Simulation summary

compound & space group & case & method & calculated band gap [eV] & experimental value \\
\hline
trigonal Rh3Zn2Sb & P-3m1, no. 164 & uniaxially strained by -2.4% along [11-20] & HSE12s & 0.00 & - \\
Ti3C2Si & P63/mmc & +2% biaxial strain in the (10-10) plane & HSEsol & 0.00 & unstrained Ti3C2Si (P63/mmc): band gap 0 eV (a metal, no gap) \\
Ir5CoAl4 & P4/mmm & -0.5% biaxial strain in the (001) plane & DFT-PBEsol & 0.00 & - \\
monoclinic Cs3Au2I & C2/m, no. 12 & C2/m-ordered & DFT-r2SCAN & 3.23 & - \\